Simulation summary

According to r2SCAN, Sr3Zn3Ga8 (Immm) has a width of the hyperbolic frequency range of 0.00 eV and an average imaginary part of the interband relative permittivity (800–2500 nm) of 43.